First-principles data

With PBE+SOC, we obtain for an atomically thin sheet of SbNbC2 (+1.2% uniaxial strain in its plane, at right angles to a shortest lattice vector) a hole mass (harmonic mean over directions) of 0.677 m_e. With r2SCAN, we obtain for zinc orthostannate [Pbam] (remark: doubtful) a hole mass (harmonic mean over directions) of 2.345 m_e. With PBEsol, we obtain for TaNbSb2O10 [Pm] a hole mass (harmonic mean over directions) of 1.814 m_e. Calculations on Na2PtI6 (sodium platinum iodide) [Fm-3m] with r2SCAN (remark: doubtful) yield a hole mass (harmonic mean over directions) of 0.785 m_e. With GLLB-SC, we obtain for K2SeBr6 [Fm-3m] (+2% uniaxial strain along [111]) (remark: doubtful) a hole mass (harmonic mean over directions) of 1.933 m_e. Calculations on In2GaAlO6 [P-6m2] with PBE+D3 yield a hole mass (harmonic mean over directions) of 1.802 m_e. Calculations on Sc2MgHfO6 (scandium magnesium hafnium oxide) [R-3] (at 3 GPa) with r2SCAN (remark: doubtful) yield a hole mass (harmonic mean over directions) of 2.475 m_e. Calculations on Al5P2As2Sb [I-4m2] (on the lattice of Ga5P2As2Sb) with PBE (remark: doubtful) yield a hole mass (harmonic mean over directions) of 0.418 m_e. Calculations on cubic lead titanate with PBEsol yield a hole mass (harmonic mean over directions) of 0.428 m_e. Calculations on BaPbTi2O6 [Pmm2] (+3% biaxial strain in the (001) plane, other dimensions held) with PBEsol yield a hole mass (harmonic mean over directions) of 1.067 m_e, an energy relative to the unstrained cell of 23.11 meV/atom and a mean in-plane stress, positive in tension of 9.330 GPa. With vdW-DF2, we obtain for InAl4Sb5 [R3m] (at 2 GPa) a hole mass (harmonic mean over directions) of 0.180 m_e. With r2SCAN, we obtain for chalcopyrite silver aluminum telluride a hole mass (harmonic mean over directions) of 0.315 m_e.